[DFT (r2SCAN)] FeNiRuAl in F-43m: interband part of Im ε(ω) at a photon energy of 0.5 eV = 28, interband part of Im ε(ω) at a photon energy of 0.75 eV = 21, interband part of Im ε(ω) at a photon energy of 1 eV = 12, interband part of Im ε(ω) at a photon energy of 1.25 eV = 14, interband part of Im ε(ω) at a photon energy of 1.5 eV = 22, interband part of Im ε(ω) at a photon energy of 2 eV = 27
[DFT (r2SCAN)] V₈Fe in I4/mmm: volume per atom = 12.9 Å³/atom